According to r2SCAN+rVV10, RbTl3Ce2Se6 (C2/m) has a volume of 31 Å³ per atom.

At the r2SCAN+U level, Zn2MnTeO6 (C2/c) shows a bulk over shear modulus of 2.89, a longitudinal sound speed of 6.12 km/s, a transverse sound speed of 2.98 km/s, a mean sound speed of 3.35 km/s, a Debye temperature of 437 K and a minimum lattice thermal conductivity of 1.3 W/(m K).

According to r2SCAN+rVV10, Fr$_2$GeSe$_4$ (C2/m) has a nearest neighbours (Ge–Se) of 2.29 Å, a nearest neighbours (Se–Se) of 2.37 Å and a nearest neighbours (Fr–Se) of 3.70 Å.

According to r²SCAN, BaMg2AuSi (I4mm) has a nearest neighbours (Au–Si) of 2.60 Å, a nearest neighbours (Mg–Si) of 2.78 Å and a nearest neighbours (Ba–Si) of 3.47 Å.